LiNaSSeZn (Cm, No. 8) by PET-OMAD-S+D3(BJ) (machine-learned potential) -> modulus of rigidity (Hill average) 26.63 GPa, E<sub>VRH</sub> 66.52 GPa, highest Γ-point phonon frequency of the simulation cell 466.1 cm-1, ΔH<sub>mix</sub> relative to NaLiZnSe<sub>2</sub> (P3m1) and NaLiZnS<sub>2</sub> (P3m1) 4.690 meV atom⁻¹, Poisson's ratio (Hill) 0.249, longitudinal wave velocity of the polycrystalline aggregate 4.596 km s⁻¹
AsLa<sub>2</sub>Se (P4/mmm, No. 123) by PET-OMat-S (machine-learned potential) -> modulus of rigidity (Hill average) 35.78 GPa, E<sub>VRH</sub> 91.32 GPa, elastic stiffness c11 112.8 GPa, elastic stiffness c12 69.02 GPa, elastic stiffness c13 20.34 GPa, elastic stiffness c33 166.5 GPa
Al<sub>3</sub>Au<sub>2</sub>Sc<sub>2</sub>Zn (P-4m2, No. 115) by SevenNet-l3i5 (machine-learned potential) -> modulus of rigidity (Hill average) 19.30 GPa, E<sub>VRH</sub> 54.37 GPa, elastic stiffness c11 127.6 GPa, elastic stiffness c12 88.89 GPa, elastic stiffness c13 85.09 GPa, elastic stiffness c33 120.6 GPa
AlB<sub>4</sub>W (P6/mmm, No. 191) by MACE-MPA-0 (machine-learned potential) -> modulus of rigidity (Hill average) 103.8 GPa, E<sub>VRH</sub> 281.7 GPa, elastic stiffness c11 611.4 GPa, elastic stiffness c12 238.2 GPa, elastic stiffness c13 187.4 GPa, elastic stiffness c33 510.1 GPa
CoIrW<sub>2</sub> (I4/mmm, No. 139) by MACE-MPA-0 (machine-learned potential) -> modulus of rigidity (Hill average) 156.3 GPa, E<sub>VRH</sub> 403.0 GPa, elastic stiffness c11 455.7 GPa, elastic stiffness c12 270.7 GPa, elastic stiffness c13 214.8 GPa, elastic stiffness c33 561.5 GPa
Cu<sub>3</sub>W<sub>4</sub> (P6/mmm, No. 191) by PET-MAD-S 1.6 (machine-learned potential) -> modulus of rigidity (Hill average) 82.08 GPa, E<sub>VRH</sub> 219.7 GPa, elastic stiffness c11 387.4 GPa, elastic stiffness c12 187.0 GPa, elastic stiffness c13 99.64 GPa, elastic stiffness c33 489.9 GPa
Ba6Te2S3Se (C2) by PET-OMat-S (machine-learned potential) -> modulus of rigidity (Hill average) 20.15 GPa, E<sub>VRH</sub> 50.56 GPa, Poisson's ratio (Hill) 0.255, longitudinal wave velocity of the polycrystalline aggregate 3.652 km s⁻¹, transverse acoustic velocity v<sub>T</sub> in polycrystalline form 2.095 km s⁻¹, elastic Debye temperature θ<sub>D</sub> 206.4 K
Ba<sub>3</sub>Si<sub>16</sub>Sr<sub>5</sub> (Pm, No. 6) by PET-OMAD-S (machine-learned potential) -> modulus of rigidity (Hill average) 19.03 GPa, E<sub>VRH</sub> 48.19 GPa, highest Γ-point phonon frequency of the simulation cell 485.2 cm-1, ΔH<sub>mix</sub> relative to BaSi<sub>2</sub> (Pnma) and SrSi<sub>2</sub> (Pnma) 22.65 meV atom⁻¹, Poisson's ratio (Hill) 0.266, longitudinal wave velocity of the polycrystalline aggregate 4.147 km s⁻¹
Ba<sub>2</sub>O<sub>6</sub>PbTi (Amm2, No. 38) by SevenNet-l3i5 (machine-learned potential) -> modulus of rigidity (Hill average) 57.51 GPa, E<sub>VRH</sub> 142.3 GPa, Poisson's ratio (Hill) 0.237, longitudinal wave velocity of the polycrystalline aggregate 4.951 km s⁻¹, transverse acoustic velocity v<sub>T</sub> in polycrystalline form 2.907 km s⁻¹, elastic Debye temperature θ<sub>D</sub> 386.7 K
MgO<sub>5</sub>SiZr (Cc, No. 9) by MACE-MPA-0 (machine-learned potential) -> modulus of rigidity (Hill average) 58.01 GPa, E<sub>VRH</sub> 147.4 GPa, Poisson's ratio (Hill) 0.271, longitudinal wave velocity of the polycrystalline aggregate 7.120 km s⁻¹, transverse acoustic velocity v<sub>T</sub> in polycrystalline form 3.994 km s⁻¹, elastic Debye temperature θ<sub>D</sub> 566.3 K
Fe<sub>2</sub>RhRuSi<sub>4</sub>Sr<sub>2</sub> (C222, No. 21) by MACE-MPA-0 (machine-learned potential) -> modulus of rigidity (Hill average) 55.06 GPa, E<sub>VRH</sub> 133.9 GPa, Poisson's ratio (Hill) 0.216, longitudinal wave velocity of the polycrystalline aggregate 5.192 km s⁻¹, transverse acoustic velocity v<sub>T</sub> in polycrystalline form 3.123 km s⁻¹, elastic Debye temperature θ<sub>D</sub> 394.2 K
InGa3AlSb5 (R3m) by DFT (PBEsol) -> modulus of rigidity (Hill average) 26.70 GPa, E<sub>VRH</sub> 67.89 GPa, elastic stiffness c11 88.03 GPa, elastic stiffness c12 32.14 GPa, elastic stiffness c13 27.02 GPa, elastic stiffness c33 96.70 GPa
CsF<sub>6</sub>TlZr (P312, No. 149) by DFT (PBEsol) -> modulus of rigidity (Hill average) 5.37 GPa, E<sub>VRH</sub> 14.44 GPa, Poisson's ratio (Hill) 0.345, longitudinal wave velocity of the polycrystalline aggregate 2.318 km s⁻¹, transverse acoustic velocity v<sub>T</sub> in polycrystalline form 1.129 km s⁻¹
B<sub>3</sub>N<sub>2</sub>P (Imm2, No. 44) by MACE-MPA-0 (machine-learned potential) -> modulus of rigidity (Hill average) 108.3 GPa, E<sub>VRH</sub> 275.1 GPa, Poisson's ratio (Hill) 0.271, hardness (Vickers, empirical estimate) 16.35 GPa, longitudinal wave velocity of the polycrystalline aggregate 10.48 km s⁻¹, transverse acoustic velocity v<sub>T</sub> in polycrystalline form 5.879 km s⁻¹
GaGeNaO<sub>4</sub> (I-4, No. 82) by MACE-MPA-0 (machine-learned potential) -> modulus of rigidity (Hill average) 24.78 GPa, E<sub>VRH</sub> 63.33 GPa, elastic stiffness c11 88.78 GPa, elastic stiffness c12 26.90 GPa, elastic stiffness c13 37.85 GPa, elastic stiffness c33 53.28 GPa
VNi5 (Cmmm) by PET-OMat-S (machine-learned potential) -> modulus of rigidity (Hill average) 94.77 GPa, E<sub>VRH</sub> 245.7 GPa, Poisson's ratio (Hill) 0.296, longitudinal wave velocity of the polycrystalline aggregate 6.152 km s⁻¹, transverse acoustic velocity v<sub>T</sub> in polycrystalline form 3.310 km s⁻¹, elastic Debye temperature θ<sub>D</sub> 494.4 K
Ag<sub>8</sub>NbV (Cmmm, No. 65) by PET-OMat-S (machine-learned potential) -> modulus of rigidity (Hill average) 27.60 GPa, E<sub>VRH</sub> 75.93 GPa, Poisson's ratio (Hill) 0.375, longitudinal wave velocity of the polycrystalline aggregate 3.794 km s⁻¹, transverse acoustic velocity v<sub>T</sub> in polycrystalline form 1.694 km s⁻¹, elastic Debye temperature θ<sub>D</sub> 219.7 K
AsPt<sub>5</sub>Y (P4/mmm, No. 123) by MACE-MPA-0 (machine-learned potential) -> modulus of rigidity (Hill average) 53.42 GPa, E<sub>VRH</sub> 146.0 GPa, elastic stiffness c11 239.5 GPa, elastic stiffness c12 168.0 GPa, elastic stiffness c13 140.9 GPa, elastic stiffness c33 258.2 GPa
Li2ScGaTe4 (I-4) by PET-OMat-S (machine-learned potential) -> modulus of rigidity (Hill average) 8.01 GPa, E<sub>VRH</sub> 21.66 GPa, elastic stiffness c11 31.66 GPa, elastic stiffness c12 19.18 GPa, elastic stiffness c13 21.44 GPa, elastic stiffness c33 32.59 GPa
Cl<sub>2</sub>CsIn (R-3m, No. 166) by DFT (PBEsol) -> modulus of rigidity (Hill average) 6.33 GPa, E<sub>VRH</sub> 17.08 GPa, elastic stiffness c11 27.31 GPa, elastic stiffness c12 13.52 GPa, elastic stiffness c13 16.57 GPa
antiperovskite Sr3NSb (Pm-3m) by DFT (r2SCAN) -> modulus of rigidity (Hill average) 41.43 GPa, E<sub>VRH</sub> 97.48 GPa, elastic stiffness c11 109.2 GPa, elastic stiffness c12 20.69 GPa, elastic stiffness c44 39.65 GPa, Poisson's ratio (Hill) 0.176
InAlBAs3 (Cm) by PET-OMAD-S (machine-learned potential) -> modulus of rigidity (Hill average) 40.42 GPa, E<sub>VRH</sub> 102.8 GPa, Poisson's ratio (Hill) 0.271, hardness (Vickers, empirical estimate) 6.104 GPa, longitudinal wave velocity of the polycrystalline aggregate 5.074 km s⁻¹, transverse acoustic velocity v<sub>T</sub> in polycrystalline form 2.842 km s⁻¹
AlAuTe<sub>2</sub> (R-3m, No. 166) by DFT (PBEsol) -> modulus of rigidity (Hill average) 11.70 GPa, E<sub>VRH</sub> 32.54 GPa, elastic stiffness c11 60.84 GPa, elastic stiffness c12 24.23 GPa, elastic stiffness c13 32.39 GPa
Ga<sub>2</sub>LaMgNi<sub>2</sub> (P-3m1, No. 164) by PET-OMat-S (machine-learned potential) -> modulus of rigidity (Hill average) 36.26 GPa, E<sub>VRH</sub> 94.58 GPa, elastic stiffness c11 146.9 GPa, elastic stiffness c12 54.27 GPa, elastic stiffness c13 52.10 GPa, elastic stiffness c33 118.2 GPa
Hg<sub>3</sub>MgSeTe<sub>3</sub> (R3m, No. 160) by PET-MAD-S 1.6 (machine-learned potential) -> modulus of rigidity (Hill average) 11.75 GPa, E<sub>VRH</sub> 32.15 GPa, elastic stiffness c11 60.45 GPa, elastic stiffness c12 32.95 GPa, elastic stiffness c13 27.58 GPa, elastic stiffness c33 68.39 GPa
Ag<sub>3</sub>AlGa<sub>2</sub>Li<sub>3</sub>Sc<sub>3</sub> (Imm2, No. 44) by DFT (PBEsol) -> modulus of rigidity (Hill average) 48.80 GPa, E<sub>VRH</sub> 122.4 GPa, highest Γ-point phonon frequency of the simulation cell 399.1 cm-1, ΔH<sub>mix</sub> relative to LiScAgAl (F-43m) and LiScAgGa (F-43m) 0.232 meV atom⁻¹, Poisson's ratio (Hill) 0.254, longitudinal wave velocity of the polycrystalline aggregate 5.183 km s⁻¹
Hf2Ti3VN6 (P-3m1) by PET-MAD-S 1.6 (machine-learned potential) -> modulus of rigidity (Hill average) 146.8 GPa, E<sub>VRH</sub> 368.0 GPa, elastic stiffness c11 424.4 GPa, elastic stiffness c12 138.8 GPa, elastic stiffness c13 175.0 GPa, elastic stiffness c33 411.8 GPa
CGe<sub>3</sub>Si<sub>2</sub>Sn<sub>2</sub> (Amm2, No. 38) by SevenNet-0 (machine-learned potential) (remark: doubtful: it relaxed to a cell whose proportions differ from the given one's by over 8%) -> modulus of rigidity (Hill average) 19.81 GPa, E<sub>VRH</sub> 52.85 GPa, highest Γ-point phonon frequency of the simulation cell 514.6 cm-1, Poisson's ratio (Hill) 0.334, hardness (Vickers, empirical estimate) 2.992 GPa, longitudinal wave velocity of the polycrystalline aggregate 4.032 km s⁻¹
Ge<sub>4</sub>O<sub>3</sub>S<sub>5</sub> (P1, No. 1) by SevenNet-0 (machine-learned potential) -> modulus of rigidity (Hill average) 15.07 GPa, E<sub>VRH</sub> 36.21 GPa, highest Γ-point phonon frequency of the simulation cell 750.1 cm-1, ΔH<sub>mix</sub> relative to GeO<sub>2</sub> (P41212) and GeS<sub>2</sub> (P41212) 57.29 meV atom⁻¹, Poisson's ratio (Hill) 0.202, longitudinal wave velocity of the polycrystalline aggregate 3.544 km s⁻¹
TiTaAu (P4/nmm) by SevenNet-0 (machine-learned potential) -> modulus of rigidity (Hill average) 22.03 GPa, E<sub>VRH</sub> 63.09 GPa, elastic stiffness c11 165.0 GPa, elastic stiffness c12 149.7 GPa, elastic stiffness c13 141.4 GPa, elastic stiffness c33 208.6 GPa
As<sub>3</sub>Cd<sub>2</sub>PPbSn (P1, No. 1) by DFT (r2SCAN) -> modulus of rigidity (Hill average) 24.33 GPa, E<sub>VRH</sub> 63.42 GPa, Poisson's ratio (Hill) 0.303, longitudinal wave velocity of the polycrystalline aggregate 3.823 km s⁻¹, transverse acoustic velocity v<sub>T</sub> in polycrystalline form 2.033 km s⁻¹, elastic Debye temperature θ<sub>D</sub> 221.6 K
IrTa<sub>2</sub>W (Fm-3m, No. 225) by SevenNet-l3i5 (machine-learned potential) -> modulus of rigidity (Hill average) 41.84 GPa, E<sub>VRH</sub> 119.4 GPa, elastic stiffness c11 286.3 GPa, elastic stiffness c12 261.4 GPa, elastic stiffness c44 88.38 GPa, Poisson's ratio (Hill) 0.426